{"formula": "amorphous SiO2 with 4.1 F per nm²", "case": "etch step (*O)2SiF2 + NF3(g) → (*O)SiF3 + *ONF2 (NF3 breaking the Si-O back bond), at the Si that starts bonded to F at 1.56, F at 1.58, O at 1.60 and O at 1.61 Å, whose 1.61 Å bond breaks, 1.45 nm² cell", "xc": "r²SCAN+rVV10", "remark": "one patch of a glass that a learned potential made; one site of one small amorphous model; the surface is metastable, as it has a lower form", "bond length d_Si–F in the product for the bond formed in the reaction [Å]": 1.57, "bond length d_O–N in the product for the bond formed in the reaction [Å]": 1.40}